First-principles data

Mo4 Nb5 W1(101) (space group P4/mmm, #123) (9.4 Å film) was studied in DFT (PBEsol), where its density of states within about 0.2 eV of the Fermi level equals 0.933 states/eV per atom.

Within r²SCAN+D3(BJ), Ga2 S4 Te1 (space group C2/m, #12) is found to have a bulk modulus of 22 GPa.

O4 Sn3 Zn1 (space group Amm2, #38) was studied in HSE06+D3, where its calculated smallest direct gap equals 2.031 eV.

Within DFT (PBEsol), Co3 Cu2 Ru1 (space group Amm2, #38) is found to have a density of states within about 0.4 eV of the Fermi level of 1.069 states/eV per atom, a spin polarisation near the Fermi level of -22.19 % and a largest spin moment on one atom of 1.474 μB.

As1 Mo1 P1(110) (space group C2/m, #12) (8.9 Å film) was studied in DFT (PBEsol), where its work function equals 4.78 eV.

Within r2SCAN meta-GGA, Zr_Sc in Al1 Cu1 Sc2 (space group P4/mmm, #123) (2.78% Zr) is found to have a lattice constant a of 3.241 Å, a lattice constant c of 6.937 Å, a mean distance from the doped site to its 13 nearest neighbours of 3.020 Å and a change in volume per atom of -0.151 %.

Ge_Ca[0] in Ca1 Ge1 N1 (space group P4/nmm, #129) (24-atom cell, from the pure elements) was studied in DFT (PBEsol), where its formation energy equals 3.64 eV.

Within SCAN+rVV10, TiSbTe (space group Immm) is found to have a density of states within about 0.4 eV of the Fermi level of 0.278 states/eV per atom.

Al1 Co1 Nb2 Ru1 (space group C2/c, #15) was studied in DFT (PBEsol), where its volume equals 15.1 Å³/atom.

Au1 Ni1 Sb1(110) (space group F-43m, #216) (10.6 Å film) was studied in r2SCAN meta-GGA, where its work function equals 4.87 eV.

Br9 Nb2 S4 Tl5 (space group Immm, #71) was studied in DFT-LDA, where its calculated widest gap near the Fermi level equals 1.587 eV and its calculated gap between filled and empty levels equals 1.587 eV.

Within WC, Br2 Ca1 Cl1 Na1(100) (space group Cmcm, #63) (8.2 Å film) is found to have an ionization potential of 6.22 eV.